Simulation summary

With DFT-HSE06, we obtain for a complex of a substitutional tellurium impurity at the arsenic site and an aluminum vacancy in AlAs (energetically preferred configuration in each charge state) (remark: it may have changed its form; not checked against measurements) a (-1/-2) transition level above the valence band maximum under -2% biaxial (001) in-plane strain, for the lowest-energy orientation of 1.032 eV.